Calculated properties

MS-PBEl run on tetragonal Ti₃Sb(1 0 1) surface (I4/mcm), 9.3 Å slab finished: work function φ = 3.52 eV
r2SCAN+SOC run on tetragonal Pd₅Rh(1 0 1) surface (P4/mmm), 10.6 Å slab finished: work function φ = 4.81 eV
HSE12s run on NiCo₅Fe₆, slab cut parallel to the (101̄0) plane, ~10 Å thick ({211} of the parent cubic lattice), outermost Fe replaced by Ru (remark: doubtful: the cells may differ in a second way, such as a distortion that only some of them made, so their differences needn't come from the stated change) finished: work function φ = 4.14 eV
PBEsol run on cubic ZnNiHfMg(1 1 0) surface (F4̄3m), 4.4 Å slab finished: work function φ = 4.12 eV
HSE06 run on ZnCu₂Au, slab cut parallel to the (110) plane, thickness ≈ 9 Å, indexed as {101} in the underlying tetragonal cell, Cd substituted for the outermost Au (remark: doubtful) finished: work function φ = 4.46 eV
PBEsol run on trigonal BiSnCuCo(112̄0) surface (P3m1), 8.1 Å slab finished: work function φ = 4.46 eV
r2SCAN run on trigonal CuNiSb₂(101̄0) surface (P3̄m1), 14.0 Å slab finished: work function φ = 4.60 eV
r2SCAN+rVV10 run on Ti3Ir2NiInAl2 (Amm2), (010) surface, 6.2 Å film finished: work function φ = 4.42 eV
SOGGA run on monoclinic In₃Ag₂Au₅(0 0 1) surface (C2/c), 5.2 Å slab finished: work function φ = 4.33 eV
r2SCAN run on tetragonal AgNiPt₂(1 1 0) surface (P4/mmm), 5.8 Å slab (remark: doubtful) finished: work function φ = 5.02 eV
r2SCAN run on tetragonal ordered RuGe₀.₅Sn₀.₅(1 1 0) surface (P4/mmm), 8.7 Å slab finished: work function φ = 4.67 eV
r2SCAN run on FeMn₃Hf₂, slab cut parallel to the (101̄0) plane, ~12 Å thick, indexed on the ordered crystal's axes (remark: doubtful) finished: work function φ = 3.77 eV
r2SCAN+SOC run on Ba2PtCu (R3m), (11-20) surface, 6.7 Å film finished: work function φ = 2.48 eV
r2SCAN run on tetragonal ZnAgMn(1 1 0) surface (P4/nmm), 3.9 Å slab finished: work function φ = 4.48 eV
PBEsol run on orthorhombic Pd₂CoHf₆(0 1 0) surface (Amm2), 6.9 Å slab finished: work function φ = 4.10 eV
PBEsol run on Sr3CaZn2, (110) film, about 8 Å thick, with Ba for the outermost Ca finished: work function φ = 2.69 eV
PBEsol run on orthorhombic Zr₂Hf₂CN(1 0 0) surface (Cmmm), 3.8 Å slab finished: work function φ = 3.73 eV
r2SCAN run on rhombohedral NiSrSi₂(101̄0) surface (R3̄m), 4.5 Å slab finished: work function φ = 3.33 eV
r2SCAN run on tetragonal AlRh₈(1 1 0) surface (I4/mmm), 11.3 Å slab finished: work function φ = 4.93 eV
HSE06 run on orthorhombic MoZrGe(1 0 0) surface (Pnma), 7.0 Å slab finished: work function φ = 2.76 eV
OFR2 run on hexagonal TiCuGe(112̄0) surface (P6₃mc), 8.1 Å slab finished: work function φ = 4.45 eV
r2SCAN+SOC run on orthorhombic Ga₂CuSc(0 1 0) surface (Cmcm), 9.6 Å slab finished: work function φ = 3.70 eV
HSE06 run on tetragonal IrMgGe(0 0 1) surface (P4/nmm), 12.3 Å slab finished: work function φ = 3.32 eV
LDA run on orthorhombic Ni₅Ta₂(1 1 0) surface (Ibam), 11.0 Å slab finished: work function φ = 4.73 eV
SG4 run on cubic FeWV₂(1 1 0) surface (Fm3̄m), 8.3 Å slab finished: work function φ = 4.69 eV
SOGGA run on CuPd₃, slab cut parallel to the (0001) plane, ~9 Å thick, outermost Cu replaced by Mn finished: work function φ = 4.98 eV
mBEEF run on PtAl3 (Pnma), (100) surface, 3.4 Å film finished: work function φ = 4.76 eV
r2SCAN+SOC run on monoclinic Nb₂TaHf₃C₆(0 1 0) surface (C2/m), 9.6 Å slab finished: work function φ = 3.57 eV
r2SCAN+SOC run on tetragonal Zn₃AuPt₂(1 1 0) surface (P4/mmm), 6.0 Å slab finished: work function φ = 4.78 eV
HSE06 run on BaGa2Ge2 (Cmcm), (110) surface, 12.2 Å film finished: work function φ = 3.06 eV
BEEF-vdW run on monoclinic RuMoGe₄(0 1 0) surface (P2₁/m), 5.2 Å slab finished: work function φ = 4.70 eV
r2SCAN+rVV10 run on CaCu2Al2 (P4/nmm), (100) surface, 8.3 Å film finished: work function φ = 3.98 eV